Computed values

* InTaO4 (Cmmm), neutral V_Ta defect, 24 atoms per supercell: mTASK net spin moment of the cell 5 μB, largest spin moment on one atom 0.930 μB
* GeAs2, neutral V_As defect (site 4 of 4) in a sheet, 48 atoms per supercell: DFT (LDA) net spin moment of the cell 1 μB, largest spin moment on one atom 0.341 μB
* Ca3Gd4O9 (R3), In_Ca defect (site 3 of 3), 1-in-6 replacement: DFT (r2SCAN) (remark: doubtful) net spin moment of the cell 56.12 μB, largest spin moment on one atom 6.764 μB
* CsGaS3 (P21/c), Ge_Ga defect, 1-in-8 replacement: DFT (r2SCAN) net spin moment of the cell 1 μB, largest spin moment on one atom 0.189 μB
* Mg2ZnBN3 (P63/mmc), Li_Zn defect, 1-in-6 replacement: DFT-PBEsol (remark: doubtful) net spin moment of the cell 0.200 μB, largest spin moment on one atom 0.045 μB
* Cs3MnH5 (I4/mcm), neutral H_i defect, 36 atoms per supercell: DFT (r2SCAN) net spin moment of the cell 19 μB, largest spin moment on one atom 3.694 μB
* soluble anhydrite (CaSO4) (P6422), Ta_S defect, 1-in-6 replacement: r2SCAN+D3(BJ) net spin moment of the cell 1 μB, largest spin moment on one atom 0.169 μB
* Ba7Sr4Ca (P-3m1), La_Sr defect (site 1 of 2), 1-in-16 replacement: optB88-vdW (remark: doubtful) net spin moment of the cell 0.001 μB, largest spin moment on one atom 0.001 μB
* Fr2MoOCl5 (I4mm), neutral Mo_i defect, 36 atoms per supercell: HSE06+SOC net spin moment of the cell 7.98 μB, largest spin moment on one atom 2.998 μB, largest orbital moment on one atom, in size 0.043 μB
* RhSbO4 (P21/c), Ti_Sb defect, 25% Ti substitution: DFT (r2SCAN) (remark: doubtful) net spin moment of the cell 1 μB
* Ni2SiO4 spinel, W_Ni defect, 25% W substitution: DFT (r2SCAN) net spin moment of the cell 8 μB
* ZnTe (F-43m), Pt_Zn defect, 1-in-16 replacement: hybrid DFT (HSE06) (remark: doubtful) net spin moment of the cell 0.250 μB, largest spin moment on one atom 0.085 μB
* ScVO4 (Cmcm), Ti substituting for V, 1 in 6: r2SCAN+rVV10 net spin moment of the cell 1 μB, largest spin moment on one atom 0.294 μB
* NaSrGaF6 (P312), O_F defect, 16.7% O substitution: mTASK net spin moment of the cell 1 μB, largest spin moment on one atom 0.796 μB
* BeCdSe2 (P-4m2), neutral V_Cd defect, 32 atoms per supercell: PBEsol+D3 (remark: doubtful: the moment doesn't fit the electron count, so bands are partly filled on this k-mesh) net spin moment of the cell 1.525 μB, largest spin moment on one atom 0.133 μB
* Ca2MnSbO6 (C2/m), neutral Mn-on-Ca antisite, 40-atom cell: DFT (r2SCAN) (remark: not the ground state) net spin moment of the cell 21 μB, largest spin moment on one atom 4.367 μB
* SrLuCuSe3 (Cmcm), Zr_Lu defect, 1-in-6 replacement: vdW-DF2 net spin moment of the cell 0.999 μB, largest spin moment on one atom 0.521 μB
* H2MnOCl2 (Pnma), P_O defect, 12.5% P substitution: DSH net spin moment of the cell 39 μB, largest spin moment on one atom 4.682 μB
* TlSnCl3 (R3c), Ga substituting for Sn, 1 in 6: hybrid DFT (HSE06) (remark: doubtful) net spin moment of the cell 0.500 μB, largest spin moment on one atom 0.211 μB
* In2PAs (Pmn21), Ge_In defect (next to 4 As), 1-in-16 replacement: DFT (r2SCAN) (remark: doubtful: the moment doesn't fit the electron count, so bands are partly filled on this k-mesh) net spin moment of the cell 0.777 μB, largest spin moment on one atom 0.081 μB
* Al6C3N2 (R-3m), Te_N defect, 1-in-8 replacement: DFT (LDA) (remark: doubtful) net spin moment of the cell 0.118 μB, largest spin moment on one atom 0.003 μB
* Ca3Bi2Sb (P63/mcm), Ti_Ca defect, 16.7% Ti substitution: DFT (LDA) (remark: doubtful) net spin moment of the cell 0.500 μB, largest spin moment on one atom 0.479 μB
* CdZn3O4 (Pm), neutral Cd vacancy (site 1 of 2), 32-atom cell: DFT-PBEsol (remark: doubtful: the moment doesn't fit the electron count, so bands are partly filled on this k-mesh) net spin moment of the cell 1.159 μB, largest spin moment on one atom 0.307 μB
* Ba2MnS3 (Pnma), neutral V_Ba defect (10-fold site), 48 atoms per supercell: DFT (r2SCAN) (remark: not the ground state) net spin moment of the cell 38 μB, largest spin moment on one atom 4.277 μB
* Ba2SrB2O6 (C2/m), neutral V_Ba defect, 33 atoms per supercell: DFT (r2SCAN) net spin moment of the cell 2 μB, largest spin moment on one atom 0.174 μB
* Sc2Bi3SbTe9 (P1), neutral V_Bi defect (site 3 of 3), 30 atoms per supercell: r2SCAN+D3(BJ) (remark: doubtful: the moment doesn't fit the electron count, so bands are partly filled on this k-mesh) net spin moment of the cell 0.835 μB, largest spin moment on one atom 0.208 μB
* Ga2AlP3 (P-4m2), neutral Ga vacancy (site 2 of 3), 48-atom cell: DFT-PBEsol (remark: doubtful) net spin moment of the cell 0.173 μB, largest spin moment on one atom 0.021 μB
* InGa3Se3S (R3m), neutral Ga-on-Se antisite (site 1 of 3), 32-atom cell: DFT (LDA) (remark: doubtful: the moment doesn't fit the electron count, so bands are partly filled on this k-mesh) net spin moment of the cell 0.557 μB, largest spin moment on one atom 0.110 μB
* Mg2Cd4S3Se3 (P2/m), As_Se defect (next to 2 Cd and 4 Mg), 1-in-6 replacement: PBEsol+D3(BJ) (remark: doubtful) net spin moment of the cell 0.217 μB, largest spin moment on one atom 0.088 μB
* Fr2NaRhF6 (Fm-3m), S_F defect, 1-in-18 replacement: r2SCAN+D3(BJ) (remark: doubtful) net spin moment of the cell 0.333 μB, largest spin moment on one atom 0.169 μB
* AgP2VS6, Sb_P defect in a sheet, 1-in-4 replacement: TASK (remark: not the ground state) net spin moment of the cell 4 μB, largest spin moment on one atom 2.124 μB
* SrCuTeF (P4/nmm), Sb_Te defect, 1-in-8 replacement: DFT (r2SCAN) (remark: doubtful) net spin moment of the cell 0.333 μB, largest spin moment on one atom 0.048 μB